- Si2Cl6 adsorbed on Si-terminated TaSi2(10-12) precovered with 11.8 Si per nm², 1.53 nm² cell: rev-vdW-DF2 r_max(Cl–Si), adsorbate-internal bonds 2.06 Å, Si–Si bond length in the adsorbate 2.37 Å
- MnCl2(10-14), reaction Mn* + 2 Cl* + CF3COOH(g) → Mn vacancy + MnCl(CF3COO)(g) + HCl(g) at a top Mn atom (originally bonded to 5 Cl), 1.58 nm² cell: HSE06-D3(BJ)//r2SCAN+rVV10 (remark: r2SCAN+rVV10 missed its lab check on which materials etch) overall energy of reaction per atom etched 3.24 eV
- the intermediate in the aqueous cleavage of the Si-H bond of Si(SiH3)2(OH)-H (a cluster model of silicon) by HF2⁻ with NH4⁺, 3 further explicit waters, etchant at 1 mol/L, its parts already together, associative path; at this point: adduct: ωB97M-V/SMD//B3LYP-D4 Wiberg bond order (WBO) of the silicon–hydrogen bond to the leaving group 0.91, net atomic charge of the silicon centre from intrinsic atomic orbitals 0.73 e, IAO-derived partial atomic charge on the H being displaced -0.16 e, Wiberg index of the Si–F bond just formed 0.38
- a free-standing (0001) film of 7 cation layers cut from wurtzite (P63mc) AlN, 2×2 cell, with 3 × (OH⁻ added on the positive face and H⁺ added on the negative face), doped with 1 La for Al per 33 Å² cell, dopants in the outermost cation layer at the polarization's negative face: PBEsol on r2SCAN+rVV10 geometries (remark: the same calculation in r2SCAN+rVV10 missed its lab check; includes a lasting rearrangement of the host) energy change on moving La from the middle of the film to the given site (negative if favorable) -1.937 eV per La
- α-cristobalite SiO2(101) surface with 4.9 single silanol groups per nm², band of the O-H stretch of weakly hydrogen-bonded OH bonded to Si (the lower in wavenumber of 2 such; one mode per cell) at the reacting site after the step O-Ru(C5H5)* + HCOOH → O-Ru(O2CH)* + CpH (earlier: RuCp2 binds at O-H and loses Cp as CpH), cell area 1.6 nm²: DFT (PBEsol) (remark: not checked against measurements; the product may have lower forms) IR intensity per cell with the field normal to the surface 0.0 km/mol
- reaction Si3H8* + Cl* -> SiH3SiH2SiH2* + HCl* on silicon-terminated CoSi2(111) precovered with 9.0 Cl/nm², surface cell area 1.12 nm²: RPBE//rev-vdW-DF2 (remark: not checked against measurements; the surface itself rearranges; the layer rearranges into a higher form than its reference, and a lower one may exist; may include a further rebuilding of the surface) ΔE of reaction with adsorbates at infinite separation 1.33 eV
- InGaZnO4 (R3m) with [Nb_In] = 7.7×10²⁰ cm⁻³ (6.25% of all In sites), Ga and Zn in separate layers, periodic neutral dopants, undoped r2SCAN lattice, site symmetry 3m, no SOC: LAK on r2SCAN geometries (remark: not checked against measurements) calculated band gap of the pristine host 1.978 eV
- gaseous Nb(OH)3, name: trihydroxoniobium: binary-encounter-Bethe (BEB) theory on G0W0 levels//ωB97X-D3(BJ) (remark: not checked against measurements; a ground state's spin is unsure) total cross section for ionization by electron impact at 50 eV 11.8 Å², total cross section for ionization by electron impact at 70 eV 12.5 Å², total cross section for ionization by electron impact at 100 eV 12.3 Å², total cross section for ionization by electron impact at 200 eV 10.0 Å², total cross section for ionization by electron impact at 500 eV 6.07 Å², total cross section for ionization by electron impact at 1000 eV 3.73 Å²